Computed values

Q: What does DFT (PBE) give for monoclinic InGaAl₂N₄ [Cm] (-0.8% (001) biaxial strain)?
A: The strain-induced change in total energy is 1.717 meV per atom and the mean biaxial stress (tension positive) is -2.540 GPa.

Task: estimate the MACE-MPA-0 (machine-learned potential) result for kesterite-type Cu₂ZnGeTe₄ (+1.6% (001) biaxial strain, out-of-plane dimension fixed).
Answer: strain-induced change in total energy 4.237 meV per atom and mean biaxial stress (tension positive) 1.446 GPa

Q: What does CHGNet 0.3.0 (machine-learned potential) give for MgGa2S2Se2 [C2] (+2.25% biaxial strain in the (001) plane)?
A: The strain-induced change in total energy is 3.345 meV per atom and the mean biaxial stress (tension positive) is 0.870 GPa.

Q: What does PET-OMat-S (machine-learned potential) give for Sc4GaN5 [C2/m] (+1% biaxial strain in the (100) plane)?
A: The strain-induced change in total energy is 2.838 meV per atom and the mean biaxial stress (tension positive) is 3.941 GPa.

Task: estimate the PET-MAD-S 1.6+D3(BJ) (machine-learned potential) result for tetragonal CaPbHfTiO₆ [I4̄] (+2% (110) biaxial strain).
Answer: strain-induced change in total energy 8.519 meV per atom and mean biaxial stress (tension positive) 5.108 GPa

Task: estimate the MACE-MPA-0 (machine-learned potential) result for C54-TiSi₂ (+1% (001) biaxial strain).
Answer: strain-induced change in total energy 2.300 meV per atom and mean biaxial stress (tension positive) 2.621 GPa

Task: estimate the PET-MAD-S 1.6 (machine-learned potential) result for cubic Tl₂TeCl₆ [Fm3̄m] (-1% [001] uniaxial strain).
Answer: strain-induced change in total energy 0.155 meV per atom and stress along the uniaxial loading direction (positive for tension) -0.167 GPa

Task: estimate the SevenNet-l3i5 (machine-learned potential) result for hexagonal KMo₂AgC₂ [P6̄m2] (+0.75% [0001] uniaxial strain).
Answer: strain-induced change in total energy 0.410 meV per atom and stress along the uniaxial loading direction (positive for tension) 1.078 GPa

Task: estimate the SevenNet-l3i5 (machine-learned potential) result for monoclinic HfTiMo₂Si₈ [Pm] (+1.6% (100) biaxial strain, out-of-plane dimension fixed).
Answer: strain-induced change in total energy 8.563 meV per atom and mean biaxial stress (tension positive) 5.573 GPa

Q: What does DFT (PBEsol) give for cubic LiI (-1% (001) biaxial strain)?
A: The strain-induced change in total energy is 0.898 meV per atom and the mean biaxial stress (tension positive) is -0.515 GPa.

Task: estimate the bond-order (force field) result for ZnTe [F-43m] (+0.5% biaxial strain in the (110) plane).
Answer: strain-induced change in total energy 0.395 meV per atom and mean biaxial stress (tension positive) 0.459 GPa

Task: estimate the PET-OMat-S (machine-learned potential) result for monoclinic GeSiN₂O [P2₁] (+2.25% (100) biaxial strain).
Answer: strain-induced change in total energy 9.427 meV per atom and mean biaxial stress (tension positive) 5.070 GPa